Computed values

Compound	Symmetry	Case	Method	Remark	Result	experiment
corundum-type indium oxide	-	-	GGA-PBEsol	doubtful	orientationally averaged electronic relative permittivity ε_r,∞ 5.137	In2O3 (Ia-3): electronic permittivity 3.95
MnMgTe₂	No. 8	+1.5% uniaxial strain along [001]	GGA-PBEsol	-	net magnetization 0.00 μ_B/atom	-
MoHfN₂	No. 174	-	TPSS	-	electronic density of states near the Fermi level (within about 0.4 eV) 0.200 states/eV per atom	-
NbTaCN	No. 25	+3% uniaxial strain along [010], other dimensions held	GGA-PBE	-	electronic density of states near the Fermi level (within about 0.2 eV) 0.577 states/eV per atom; mean carrier speed at the Fermi energy 3.455 10⁵ m/s; strain energy 15.66 meV per atom; applied uniaxial stress (σ > 0 for tension) 14.61 GPa	-
Cd₄SeS₃	No. 221	-	GGA-PBEsol	-	enthalpy of formation -0.52 eV/atom	-
indium monotelluride	-	nanosheet	HSE06@PBE	-	calculated bandgap 1.90 eV	-
CsRbSnBr2Cl4	I-4m2	+3% shear strain between [100] and [001]	GGA-PBEsol	-	calculated bandgap 1.91 eV	-
zincblende gallium nitride	No. 216	-	GGA-PBE	-	bulk elastic modulus 171 GPa	GaN (wurtzite, P63mc): bulk modulus 204 GPa
SnSiO4	P-6m2	on the lattice of GeSiO4	r²SCAN	-	average distance from each atom to its closest neighbor 1.590 Å; mean distance d_avg of the 4 nearest atoms from the Sn site 1.794 Å	-
NiFeRu₂	No. 12	-	MACE-MPA-0 (machine-learned potential)	without LO-TO splitting	highest phonon wavenumber at q = 0 (without LO–TO splitting) 202 cm^-1	-
Pt₂CoMn	No. 47	-	PET-OMat-S (machine-learned potential)	-	G_Hill 81.92 GPa; polycrystalline Young's modulus (Hill) 208.6 GPa	-
titanium nitride	-	-0.5% uniaxial strain along [110]	MEAM (force field)	without LO-TO splitting	highest phonon wavenumber at q = 0 (without LO–TO splitting) 550 cm^-1	-
AsVSe₄	-	nanosheet	GGA-PBEsol	-	average in-plane Young's modulus Y_2D 61.13 N/m	-
rocksalt silicon carbide	No. 225	+3.6% uniaxial strain along [111], other dimensions held	PET-OMat-S (machine-learned potential)	-	strain energy 23.71 meV per atom; applied uniaxial stress (σ > 0 for tension) 23.06 GPa	-
Na2Ga2Se3Te	P3m1	-	DFT-LDA	-	electronic density of states near the Fermi level (within about 0.2 eV) 0.201 states/eV per atom	-
BiLiTeO₆	No. 74	-	PET-MAD-S 1.6+D3(BJ) (machine-learned potential)	-	bulk elastic modulus 88 GPa	-
Ir₃PdGeSi	No. 51	at 6 GPa	GGA-PBE	-	electronic density of states near the Fermi level (within about 0.4 eV) 0.544 states/eV per atom	-
2H delafossite copper gallium oxide	-	-1% biaxial strain in the (0001) plane	r²SCAN	-	strain energy 2.158 meV per atom; direction-averaged in-plane stress σ_ip (positive for tension) -3.230 GPa	-
Al₃As₂Sb	No. 156	+1.5% shear strain between [11-20] and [1-100]	GGA-PBEsol	doubtful	m_e* 0.33 m_0	-
Ni₂CoRb₃F₉	No. 194	-	PBE+U	-	calculated band gap on the k-point mesh, which may exceed the true gap (0 if below 0.1 eV) 3.54 eV	-
MoV₂O₈	-	nanosheet, +0.5% uniaxial strain along a shortest lattice vector	GGA-PBE	-	m_h* (harmonic average over directions) 5.696 m_0; strain energy 0.120 meV per atom; uniaxial stress (tension positive) 0.267 N/m	-
AlNO₄	No. 186	-	GGA-PBE	-	theoretical density 1.932 g/cm3; average distance from each atom to its closest neighbor 1.414 Å; lattice parameter along the a axis 5.042 Å; c lattice constant 8.199 Å; mean distance d_avg of the 4 nearest atoms from the N site 1.351 Å	-
AgW	No. 65	-	GGA-PBEsol	-	enthalpy of formation 0.64 eV/atom	-
MnAuSi	No. 216	-	GGA-PBE	-	lowest zone-centre optic mode frequency (negative when imaginary) 196.1 cm^-1	-